{"formula": "Si(100)-(2×1), with one H on each dimer atom", "case": "etch step (*Si)2(*SiH)SiH + F(g) → (*Si)2(*SiH)Si• + HF(g) (F• taking H), 1.18 nm² cell", "xc": "r2SCAN+rVV10", "zero-point correction to the reaction energy (from the separated reactants to the separated products) [eV]": 0.04}
{"formula": "otherwise clean Si(001)-2×1", "case": "reaction H* + H* → H2(g) (recombinative desorption) at facing atoms of two dimer rows (Ge-H and Ge-H), 2.36 nm² cell", "xc": "r2SCAN+rVV10", "remark": "a bare dimer is flat rather than buckled in some state; a state with two lone dangling bonds may have a lower, spin-polarized form", "zero-point correction to the reaction energy (to the separated products) [eV]": -0.14}